DFT results

When Cr5B3 (No. 140) is calculated with r²SCAN, the mass density is 6.73 g/cm3, the energy above the lowest-energy combination of other phases is 39 meV atom⁻¹, the cohesive energy Ec is 4.78 eV per atom and the total DOS at the Fermi energy is 0.70 per eV per atom.
We ran r²SCAN+U on Li2FeAlO4 (I-4) and found that its mass density is 3.15 g/cm3 and its energy above the lowest-energy combination of other phases is 54 meV atom⁻¹.
We ran vdW-DF-cx on TaCs3P8 (No. 140) and found that its mass density is 3.56 g/cm3 and its energy above the lowest-energy combination of other phases is 191 meV atom⁻¹.
When Bi4NiMn4 (No. 124) is calculated with r²SCAN, the mass density is 7.46 g/cm3, the energy above the lowest-energy combination of other phases is 93 meV atom⁻¹, the cohesive energy Ec is 2.97 eV per atom and the total DOS at the Fermi energy is 0.43 per eV per atom.
We ran r²SCAN on NaPt2Al4 (P-3m1) and found that its mass density is 6.28 g/cm3, its cohesive energy Ec is 4.62 eV per atom and its total DOS at the Fermi energy is 0.319 per eV per atom.
We ran r²SCAN on Dy5Tm3Ir2In2 (F-43m) and found that its mass density is 10.37 g/cm3 and its total DOS at the Fermi energy is 0.52 per eV per atom.
We ran r²SCAN on MoTa15ThBa7O48 (No. 143) and found that its mass density is 7.20 g/cm3, its energy above the lowest-energy combination of other phases is 53 meV atom⁻¹ and its cohesive energy Ec is 7.12 eV per atom.
We ran r²SCAN+rVV10 on Cs2CdTe2 (Ibam) and found that its mass density is 4.69 g/cm3, its energy above the lowest-energy combination of other phases is -42 meV atom⁻¹ and its cohesive energy Ec is 2.67 eV per atom.
When ZnMg3BaTe5 (No. 198) is calculated with r²SCAN, the mass density is 4.42 g/cm3, the energy above the lowest-energy combination of other phases is 64 meV atom⁻¹ and the cohesive energy Ec is 3.11 eV per atom.
We ran r²SCAN on Sc2Rh3Al9 (C2/c) and found that its mass density is 4.82 g/cm3, its energy above the lowest-energy combination of other phases is -65 meV atom⁻¹, its cohesive energy Ec is 4.91 eV per atom and its total DOS at the Fermi energy is 0.34 per eV per atom.
We ran r²SCAN on M'-TaYO4 (No. 13) and found that its mass density is 7.53 g/cm3 and its cohesive energy Ec is 7.47 eV per atom. When TaYO4 (M' monoclinic, P2/c) is measured, the density is 7.55 g/cm³ (lightly doped phosphor).
We ran r²SCAN+rVV10 on AlBi2YSr4O12 (No. 14) and found that its mass density is 6.57 g/cm3, its energy above the lowest-energy combination of other phases is 27 meV atom⁻¹ and its cohesive energy Ec is 5.38 eV per atom.
We ran r²SCAN on Sc2LuP3 (No. 164) and found that its mass density is 5.07 g/cm3, its energy above the lowest-energy combination of other phases is 6 meV atom⁻¹, its cohesive energy Ec is 5.48 eV per atom and its total DOS at the Fermi energy is 0.10 per eV per atom.
We ran r²SCAN on Be4HfO6 (I-42m) and found that its mass density is 5.89 g/cm3, its energy above the lowest-energy combination of other phases is 207 meV atom⁻¹ and its cohesive energy Ec is 6.51 eV per atom.
When Pb2P2S6 (P21/c) is calculated with r²SCAN, the mass density is 4.65 g/cm3, the energy above the lowest-energy combination of other phases is -50 meV atom⁻¹ and the cohesive energy Ec is 3.56 eV per atom. Experimentally, it has a density of 4.814 g/cm³ (monoclinic, X-ray density).
We ran r²SCAN on Rh5Cd2SiB2 (P2/m) (no spin) and found that its mass density is 9.88 g/cm3, its cohesive energy Ec is 5.04 eV per atom and its total DOS at the Fermi energy is 0.36 per eV per atom.
We ran r²SCAN+rVV10 on IrTbSe3 (No. 62) and found that its mass density is 9.38 g/cm3 and its energy above the lowest-energy combination of other phases is 48 meV atom⁻¹.
When AlScCaSiO6 (No. 14) is calculated with r²SCAN, the mass density is 3.35 g/cm3, the energy above the lowest-energy combination of other phases is 11 meV atom⁻¹ and the cohesive energy Ec is 6.59 eV per atom.
We ran r²SCAN on Hf4U3P8 (No. 166) and found that its mass density is 8.86 g/cm3, its energy above the lowest-energy combination of other phases is 38 meV atom⁻¹, its cohesive energy Ec is 5.90 eV per atom and its total DOS at the Fermi energy is 0.50 per eV per atom.
We ran r²SCAN+rVV10 on Cs2C9 (No. 191) and found that its mass density is 4.33 g/cm3, its energy above the lowest-energy combination of other phases is 64 meV atom⁻¹, its cohesive energy Ec is 6.47 eV per atom and its total DOS at the Fermi energy is 0.30 per eV per atom.
When Cs2S8O25 (No. 2) is calculated with r²SCAN+rVV10, the mass density is 2.80 g/cm3, the energy above the lowest-energy combination of other phases is 16 meV atom⁻¹ and the cohesive energy Ec is 4.17 eV per atom.
We ran revTPSS on Heusler GaHfNi2 and found that its mass density is 11.28 g/cm3 and its total DOS at the Fermi energy is 0.72 per eV per atom.
When ZrIrAl (Pnma) is calculated with r²SCAN, the mass density is 9.91 g/cm3, the energy above the lowest-energy combination of other phases is -16 meV atom⁻¹, the cohesive energy Ec is 6.49 eV per atom and the total DOS at the Fermi energy is 0.52 per eV per atom.
We ran r²SCAN on Ti26La4N39 (No. 1) and found that its mass density is 4.54 g/cm3, its energy above the lowest-energy combination of other phases is 83 meV atom⁻¹ and its cohesive energy Ec is 6.31 eV per atom.
We ran r²SCAN on Pd6LaLiB (No. 129) and found that its mass density is 9.38 g/cm3, its energy above the lowest-energy combination of other phases is -44 meV atom⁻¹, its cohesive energy Ec is 4.66 eV per atom and its total DOS at the Fermi energy is 0.18 per eV per atom.
When MoTa3CsSi8N16 (No. 25) is calculated with r²SCAN, the mass density is 5.29 g/cm3, the energy above the lowest-energy combination of other phases is 21 meV atom⁻¹, the cohesive energy Ec is 6.18 eV per atom and the total DOS at the Fermi energy is 0.11 per eV per atom.
We ran r²SCAN on Hg3Rh5Fe2Mn2 (No. 119) and found that its mass density is 11.52 g/cm3, its energy above the lowest-energy combination of other phases is 50 meV atom⁻¹, its cohesive energy Ec is 3.91 eV per atom and its total DOS at the Fermi energy is 0.52 per eV per atom.
We ran r²SCAN on PtCa4Ge3 (No. 44) and found that its mass density is 4.82 g/cm3, its energy above the lowest-energy combination of other phases is 26 meV atom⁻¹, its cohesive energy Ec is 4.03 eV per atom and its total DOS at the Fermi energy is 0.34 per eV per atom.
We ran r²SCAN on Au2OsZrHf (No. 107) and found that its mass density is 15.76 g/cm3, its energy above the lowest-energy combination of other phases is 124 meV atom⁻¹, its cohesive energy Ec is 5.96 eV per atom and its total DOS at the Fermi energy is 0.50 per eV per atom.
We ran r²SCAN+rVV10 on Zr3KN4 (No. 166) and found that its mass density is 5.65 g/cm3, its energy above the lowest-energy combination of other phases is 5 meV atom⁻¹, its cohesive energy Ec is 6.45 eV per atom and its total DOS at the Fermi energy is 0.17 per eV per atom.
When Ru3YO9 (No. 36) is calculated with r²SCAN+rVV10, the mass density is 5.54 g/cm3, the energy above the lowest-energy combination of other phases is 68 meV atom⁻¹ and the cohesive energy Ec is 5.45 eV per atom.
We ran r²SCAN on MgNa2Si (No. 194) and found that its mass density is 1.75 g/cm3, its energy above the lowest-energy combination of other phases is 2 meV atom⁻¹ and its cohesive energy Ec is 2.23 eV per atom.